r2SCAN+SOC run on LaCuIn₂ in Cmcm, #63, (0 0 1) surface plane, film 10.9 angstroms in thickness finished: work function = 4.07 eV
GAM run on MgSc₂N in P6₃/mmc, #194, (112̄0) surface plane, film 6.4 angstroms in thickness finished: work function = 3.11 eV
r2SCAN meta-GGA run on NbW2Mo4 in Fmmm, (110) surface, 5.1 Å film finished: work function = 4.11 eV
DFT (PBEsol) run on CaAu₂Al in Pnma, #62, (1 0 0) surface plane, film 3.7 angstroms in thickness finished: work function = 3.76 eV
MS0 run on SrO4Cl2, neutral Sr vacancy in a sheet, 28-atom cell finished: work function = 4.91 eV
r2SCAN meta-GGA run on HfTi2Al2, (100) film, about 7 Å thick (on the ordered crystal's own axes), with In for the outermost Al finished: work function = 4.02 eV
HSE06 hybrid DFT run on Ca₆Mg₅Al in Immm, #71, (0 0 1) surface plane, film 8.2 angstroms in thickness finished: work function = 3.20 eV
r2SCAN+SOC run on MgPd₂ in Pnma, #62, (1 0 0) surface plane, film 10.9 angstroms in thickness finished: work function = 4.32 eV
DFT (PBEsol) run on TaMoReSe6, As substituting for Se (next to 1 Mo and 2 Re) in a sheet, 1 in 18 (remark: doubtful) finished: work function = 5.27 eV
rMS-RPBEl run on AuZn₂Ga, (110) slab, thickness of about 7 Å, with substitution of the outermost Au by Ag finished: work function = 4.30 eV
r2SCAN meta-GGA run on CaPt₄Ge₂ in P4₂/mnm, #136, (0 0 1) surface plane, film 7.9 angstroms in thickness finished: work function = 4.46 eV
HSEsol run on BaMn2Bi2 in I4/mmm, (101) surface, 8.6 Å film (remark: not the ground state) finished: work function = 4.08 eV